Task: estimate the r2SCAN result for Co₂PtSi₄ (R-3m).
Answer: free-carrier plasma frequency 6.10 eV, root-mean-square Fermi velocity 6.80 ×10⁵ m/s, interconnect figure of merit ρλ 9.24 ×10⁻¹⁶ Ω m², lowest Drude plasma frequency 4.12 eV, maximum plasma frequency 6.88 eV and figure of merit ρλ along the optimal transport axis 7.38 ×10⁻¹⁶ Ω m²

Q: What does r2SCAN give for CsRe(CN)₃ (Fm-3m)?
A: The free-carrier plasma frequency is 2.81 eV, the root-mean-square Fermi velocity is 5.37 ×10⁵ m/s and the interconnect figure of merit ρλ is 34.2 ×10⁻¹⁶ Ω m².